DFT results

| Compound | Space group | System | Functional | Remark | Result |
|---|---|---|---|---|---|
| amorphous SiO₂ with a surface OH density of 4.1 nm⁻² | - | surface O atom (bonded to Si; 3.6 Å below the adsorbate-free surface's top heavy atom) beside adsorbed atomic F, areal coverage of 0.69 per square nanometer | r²SCAN+rVV10 | one small patch, and a learned potential made the glass; the surface is metastable, as it has a lower form; a bond of the surface opens | O–Si bond length 1.65 Å |
| elementary step AlH(CH₃)₂* → AlH(CH₃)* + CH₃* on IrAl(110) (Al/Ir termination) precovered with 2.9 PF₃ per nm² | - | simulation cell of 1.02 nm² in the surface plane | harmonic transition-state theory on RPBE//rev-vdW-DF2 | a bond is so stretched that an adsorbate may be little more than its pieces; the layer rearranges into a higher form than its reference, and a lower one may exist | 200 °C forward rate constant, log10(k/s⁻¹) 7.0; 300 °C forward rate constant, log10(k/s⁻¹) 8.0; 400 °C forward rate constant, log10(k/s⁻¹) 8.7; log10 of the backward rate constant in site⁻¹ s⁻¹ at 300 °C and unit coverages 3.4 |
| amorphous In-Zn-O with In:Zn = 1:5 | - | O atom (neighbours Zn at 1.90 Å (which has 4 O), Zn at 1.93 Å (4 O), Zn at 2.02 Å (4 O), Zn at 2.15 Å (5 O); 2.83 Å from the defect) at interstitial H (charge -1; as H on metal; nearest metals Zn at 1.6 Å, Zn at 1.8 Å, Zn at 2.2 Å, Zn at 3.3 Å and Zn at 3.3 Å) | HSE06 on r²SCAN geometries | such values missed their lab check; a learned potential made the glass; usually not the lowest form at this charge; includes a lasting rearrangement of the glass | NQCC C_Q for ¹⁷O -2.58 MHz; electric field gradient asymmetry parameter 0.68 |
| SiH₂I₂ on wurtzite ZnO(0001) hydroxylated with 5.6 bridging OH per square nanometre | - | molecular adsorption, coverage 0.92 nm⁻² | HSE06-D3//r²SCAN+rVV10 | not checked against measurements; the slab has an unscreened polarization field; at best metastable, as a reacted form is lower in r2SCAN+rVV10; a bond of the surface opens | E_slab+ads − E_slab − E_ads,free -2.06 eV |
| H-terminated In₀.₅Ga₀.₅P(001)-(2×2) | - | band of the rock of CH3 bonded to Zn (2 modes per cell) at the reacting site after the step Zn(CH3)2(g) + H* → ZnCH3* + CH4(g) (at a surface P atom; with one H on each dimer), lateral cell size 1.3 nm² | PBEsol | not checked against measurements; the product may have lower forms; rough, from few k-points | infrared intensity per cell, sum of the two in-plane polarizations 72 km/mol |
| La₂Si₂O₇ (amorphous) | - | reaction Si-O + NH3 → Si-NH2 + H-O of one molecule with one Si-O bond, one site selected for a low-lying product, d(Si–O) = 1.64 Å, attacked Si with 4 O neighbors, leaving O with 1 Si and 2 La, ∠ at O = 86° and 165° from this bond | PBE0-D3(BJ) on r²SCAN+rVV10 geometries | the same calculation in r2SCAN+rVV10 missed its lab check on reaction energies; a learned potential made the glass; other bonds change too; the search is unsure in glasses with a metal | energy of reaction from the separated gas molecule and glass, negative when energetically favored -0.32 eV |
| α-quartz GeO2 | P3121 | F on O's site next to F on O's site, charge +1, spin 1/2, about C1 symmetry, nucleus: F with 1 Ge at 1.72 Å, part of the defect, 3.2 Å from the atom with the most spin | r²SCAN on HSE06 geometries | this charge is never the stable one | Voronoi atomic spin population ρ 0.000 electrons |
| a-ZrO₂-coated a-Al₂O₃ | - | Zr atom (bonded to 6 O at 2.00 to 2.64 Å and 1 Al at 2.89 Å; 1.8 Å from the defect's centre; 0.3 Å into the amorphous ZrO2 from the interface) at an O vacancy (charge 0; 0.5 Å into the amorphous Al2O3 from the interface) in a stack | HSE06 ΔSCF | atoms' shifts narrowly missed their lab check; one small model of the interface | Zr 3d CLS vs. mean BE inside defect-free a-ZrO₂ -0.47 eV |
| cubic AlSc | Pm3̄m | isolated [111] nanowire with a diameter of 0.58 nm, made, 8 atoms/cell, cell formula Al₄Sc₄ | r2SCAN | partly reconstructed from the ideal cut; magnetic here, unlike the bulk, perhaps spuriously | DOS at E_F 0.417 states/(eV atom) |
| amorphous In-Zn-O with In:Zn = 1:2 | - | H atom (of a hydroxyl; nearest O at 0.970 and 2.08 Å; its O has In at 2.17 Å (which has 6 O), In at 2.18 Å (6 O), Zn at 2.19 Å (4 O)) at an O vacancy holding two H (charge +2; as one H on metal and a hydroxyl; the missing O was bonded to 1 In and 3 Zn; nearest metals Zn at 1.7 Å, In at 1.9 Å, Zn at 2.2 Å, Zn at 2.7 Å and In at 3.3 Å) | HSE06 on r²SCAN geometries | such values missed their lab check, which had only other elements; a learned potential made the glass | ²H quadrupole coupling C_Q (eQV_zz/h) 0.289 MHz; electric field gradient asymmetry parameter 0.04 |
| aqueous cleavage of the Si-Si bond of SiH(OSiH3)(SiH3)-SiH3 (a cluster model of silicon's native oxide) by HF with H3O⁺ | - | explicit solvation by 3 extra waters, 1 molar etchant in preassociated form, direct channel, not via an adduct | LC-ωPBE-D3(BJ)/SMD//B3LYP-D4 | this method missed its lab check | Gibbs energy of activation at 25 °C taken as the largest increase from the reactants or any preceding minimum 140.7 kJ/mol; base-10 logarithm of the per-bond Eyring rate in s⁻¹ at 25 °C and a pre-associated etchant concentration of 1 mol L⁻¹ -11.9 |
| hydrogen-terminated 4H-SiC(0001̄) with a single C–H bond on every outermost C atom | - | O atom (in HO2; bonded to O, and to C of the surface) of reacted O2 (turned into HO2 (with H from the slab, on C)), areal coverage of 1.02 per square nanometer | r²SCAN ΔSCF on r²SCAN+rVV10 geometries | not checked against measurements; other products may be lower; less sure, as electrons probably drifted into a level that the hole pulls down | O 1s binding energy shift relative to O bonded to 2 H in gas-phase H₂O -3.40 eV; final-state contribution to the O 1s core-level shift relative to O bonded to 2 H in gas-phase H₂O -4.40 eV |
| a 6-atom Ir cluster on bare monoclinic ZrO2(-111) | - | lowest form found, unreacted with the surface | rev-vdW-DF2 | the same calculation in r2SCAN+rVV10 missed its lab check | formation energy per atom with respect to bulk metal 2.36 eV; average binding energy per atom of the supported cluster, free-atom reference (positive = bound) 5.35 eV |
| ClF₃ on unpassivated InP(110) | - | molecular adsorption, coverage 0.68 nm⁻² | ωB97M-V//r²SCAN+rVV10 | the same calculation in r2SCAN+rVV10 missed its lab check; at best metastable, as a reacted form is lower in r2SCAN+rVV10 | E_slab+ads − E_slab − E_ads,free -0.60 eV |
| amorphous mixed oxide of indium, gallium and zinc in the atomic proportions 3:1:1 | - | In atom (bonded to 5 O; to 6 O without the defect; 2.33 Å from the defect) at an O vacancy holding one H (charge -1; as H on metal; the missing O was bonded to 3 In and 1 Ga; nearest metals Ga at 1.6 Å, In at 1.8 Å, In at 2.3 Å, In at 2.7 Å and In at 3.4 Å) | HSE06 on r²SCAN geometries | such values missed their lab check, which had only other elements; a learned potential made the glass; metals trap two of the electrons, and in HSE06 such forms are almost never as stable as charge +1 | ¹¹⁵In quadrupole coupling C_Q (eQV_zz/h) -137 MHz |
| AsGa | - | Pd at the Ga position, spin magnetic moments of 2 and 3 μB in charge states +1 and 0, respectively | HSE06 | the spin is unsure | transition level ε(0/+1) measured from the VBM 0.09 eV; transition level ε(0/+1) measured down from the CBM 1.26 eV |